First-principles data

r2SCAN meta-GGA predicts that Li2Pt in P6/mmm (geometry optimized at the r²SCAN level) (remark: the lattice has imaginary phonons at 295 K in one or more functionals) has a ⟨vF⟩ of 9.66 ×10⁵ m/s.
DFT (PBEsol) predicts that C2NiY in Amm2 (crystal structure from r²SCAN, cell edges a, b, c in order of increasing length) (remark: the lattice has imaginary phonons at 295 K in one or more functionals) has a ⟨vF⟩ of 4.05 ×10⁵ m/s.
LAK predicts that tetragonal yttrium dicarbide in I4/mmm (geometry optimized at the r²SCAN level) has a ⟨vF⟩ of 10.5 ×10⁵ m/s.
DFT (PBEsol) predicts that scandium digermanide (ScGe2) in Cmcm (at the r2SCAN equilibrium geometry, lattice constants ordered c < a < b) has a ⟨vF⟩ of 7.67 ×10⁵ m/s.
DFT (PBEsol) gives BaLi2Si in Pmmn (r²SCAN meta-GGA geometry, axes labelled b, c, a from longest to shortest) a ⟨vF⟩ of 3.53 ×10⁵ m/s.
r2SCAN + spin-orbit coupling gives Mo2Ni6P3 in Pmmn (r²SCAN meta-GGA geometry, axes labelled b, c, a from longest to shortest) a ⟨vF⟩ of 1.78 ×10⁵ m/s.
LAK gives Al2Si2Sr in P-3m1 (geometry optimized at the r²SCAN level) (remark: its Fermi surface is small, so slight doping could change this greatly) a ⟨vF⟩ of 2.72 ×10⁵ m/s.
LAK predicts that CuHf2Sb3 in P-4m2 (geometry optimized at the r²SCAN level) has a ⟨vF⟩ of 5.87 ×10⁵ m/s.